DFT results

We ran r²SCAN+rVV10 with HSE06 band edges on As vacancy in GeAsSe (space group C2/m) and found that its number of unpaired electrons per defect of charge +1 is 0.00, its number of unpaired electrons per defect of charge 0 is 1 and its number of unpaired electrons per defect of charge -1 is 0.00.

We ran r2SCAN on a (111)-oriented surface of half-Heusler GdPtSb (Gd termination above Pt, from the bulk band edges) and found that its ionisation energy is 2.7 eV.